DFT results

## TiVS4, 2D sheet
PBE results
work function: 5.57 eV

## CaC2-type barium peroxide, +1% biaxial strain in the (110) plane
vdW-DF-cx results
calculated smallest direct gap: 2.346 eV

## Sn5STe4 (I4/mmm)
PBE results
volume: 31.4 Å³/atom

## InGaSe2 (P4/mmm)
PBE results
density: 5.975 g/cm³
mean distance to the nearest neighbour: 2.868 Å
lattice constant a: 4.057 Å
lattice constant c: 5.784 Å
mean distance from the Se site to its 6 nearest neighbours: 2.876 Å

## InGa3As4 (Cm), +1.6% biaxial strain in the (100) plane
PBE results
longest distance from As to its first shell of neighbours: 2.657 Å
strain normal to the (100) plane: -0.645 %

## GeBi2SeTe3, 2D sheet
PBEsol results
remark: doubtful
electron affinity: 4.28 eV

## Ga2AsSb (Pmc21), +2% uniaxial strain along [100]
SevenNet-0+D3(BJ) (machine-learned potential) results
volume: 25.8 Å³/atom

## fluorite-type PtSn2
revPBE results
density of states within about 0.2 eV of the Fermi level: 0.358 states/eV per atom
mean Fermi velocity: 9.127 10⁵ m/s

## silicon carbide (SiC) (P3m1), +3% uniaxial strain along [0001], other dimensions held
PBEsol results
mean distance to the nearest neighbour: 1.897 Å
shortest distance from C to its first shell of neighbours: 1.896 Å
longest distance from C to its first shell of neighbours: 1.939 Å

## FePtNi6 (P4/mmm), +3% biaxial strain in the (001) plane
EAM (force field) results
volume: 11.3 Å³/atom

## marcasite-type ruthenium diantimonide
RPBE results
remark: without LO-TO splitting
highest zone-center phonon: 227 cm-1

## RuNi2Cu (Cmmm)
LDA results
density of states within about 0.2 eV of the Fermi level: 1.377 states/eV per atom
mean Fermi velocity: 2.424 10⁵ m/s

## TaBGe2 (P3m1)
r2SCAN results
remark: without LO-TO splitting
highest zone-center phonon: 561 cm-1

## NbZr2N3 (P-3m1)
PBE results
formation energy: -1.51 eV/atom

## defect chalcopyrite CdGa2Se4 (I-4), -1.5% biaxial strain in the (001) plane
HSE06@PBE results
calculated smallest direct gap: 2.095 eV
lab value: unstrained CdGa2Se4 (thiogallate, I-4): smallest direct gap = 2.32 eV (300 K, allowed transition, optical)

## atokite (Pd3Sn), +1% uniaxial strain along [111], other dimensions held
PBEsol results
mean distance to the nearest neighbour: 2.811 Å
shortest distance from Pd to its first shell of neighbours: 2.811 Å
longest distance from Pd to its first shell of neighbours: 2.830 Å

## Sc5InN6 (C2/m)
PET-OMat-S (machine-learned potential) results
volume: 11.8 Å³/atom

## ZnSnBr6, sheet, +4% biaxial strain in its plane
PW91 results
electron affinity: 5.41 eV

## PtVGeSi (Pm), +3% biaxial strain in the (001) plane, other dimensions held
rev-vdW-DF2 results
calculated band gap: 0.00 eV

## PtNiTe2 (R3m), +1% biaxial strain in the (0001) plane
PBE+D3(BJ) results
volume: 20.7 Å³/atom

## Sn3GeSe8 (P2/m), -1% uniaxial strain along [100]
PBE+D3(BJ) results
lattice constant a: 6.491 Å
lattice constant b: 3.799 Å
lattice constant c: 11.99 Å
density: 5.955 g/cm³
mean distance to the nearest neighbour: 2.664 Å
shortest distance from Ge to its first shell of neighbours: 2.586 Å

## Cu2ScAlO4 (P-3m1)
PBE results
electron effective mass: 0.59 m_e

## BeZn3Te4 (P3m1)
PBE0@PBE results
calculated smallest direct gap: 3.227 eV

## Li2Cr4O7 (C2/c)
PBE+U results
lattice constant a: 7.540 Å
lattice constant b: 15.67 Å
lattice constant c: 5.404 Å
β of the conventional cell: 115.1 °

## Rb2FBr (P4/mbm), -0.5% uniaxial strain along [100]
MACE-MPA-0 (machine-learned potential) results
energy relative to the unstrained cell: 0.067 meV/atom
uniaxial stress, positive in tension: -0.138 GPa

## C3Si (P3m1), +3.6% shear strain between [0001] and [1-100]
Tersoff (force field) results
energy relative to the unstrained cell: 7.140 meV/atom
shear stress: 7.199 GPa

## SnSi11 (P3m1), -0.75% biaxial strain in the (0001) plane
r2SCAN results
strain normal to the (0001) plane: 0.239 %

## KInHf2O6 (P4/mmm)
r2SCAN results
remark: doubtful
hole mass (harmonic mean over directions): 1.892 m_e

## hexagonal GST, +2% uniaxial strain along [1-100], other dimensions held
PBE0@PBE results
calculated band gap: 0.99 eV
lab value: unstrained Ge2Sb2Te5 (hexagonal, P-3m1): optical gap = 0.5 eV

## WMoS4, 2D sheet
Stillinger-Weber (force field) results
lowest optical phonon at the zone centre (negative if imaginary): 141.6 cm⁻¹

## HfNb2 (Fd-3m)
r2SCAN results
volume: 19.7 Å³/atom

## Cu3Sb2P4 (P-43m)
r2SCAN+rVV10 results
density of states within about 0.2 eV of the Fermi level: 0.513 states/eV per atom